Compound  Symmetry  Case  Theory  Remark  Electronic DOS in a window of about ±0.4 eV centered on the Fermi energy [states/eV per atom]
ordered Sn0.25Si0.25Ge0.5  P63mc, no. 186  Nb-for-Sn substitution, ε_biaxial = +0.8%, strain plane (0001) in the ordered-cell basis, Nb doping level 12.5%  DFT (r2SCAN)  -  0.154
Al3N2P  P3m1, no. 156  neutral H interstitial, 24 atoms/cell  DFT (r2SCAN)  doubtful  0.064
InBP2  R3m, no. 160  neutral P vacancy (4-fold site), 28 atoms/cell  DFT-PBEsol  -  0.136
SnGeCSi2  Cm, no. 8  -  DFT (LDA)  -  0.255